Computed values

compound	space group	theory	Au–In nearest-neighbor distance [Å]	Ba–Au nearest-neighbor distance [Å]
BaAu2In2	C2/m	r2SCAN	2.80	3.44